First-principles data

With RPBE on rescaled r²SCAN geometries, we obtain for O trapped at a vacancy of P in MoP (P-6m2) (remark: not checked against measurements) a log10 of the vacancy-to-host-atom ratio at which half of the oxygen is trapped at 100 °C of -36.3, a log10 of the vacancy-to-host-atom ratio at which half of the oxygen is trapped at 400 °C of -20.5 and a log10 of the vacancy-to-host-atom ratio at which half of the oxygen is trapped at 800 °C of -13.1.